NaCl-type CaO with 1 Mg substituted for Ca per 16 formula units, stress-free, space group Im-3m; r2SCAN+rVV10 (remark: not checked against measurements); ECoN(Mg): 6; maximum magnesium offset with respect to its site in the ideal structure: 0.00 Å; maximum oxygen offset with respect to its site in the ideal structure: 0.09 Å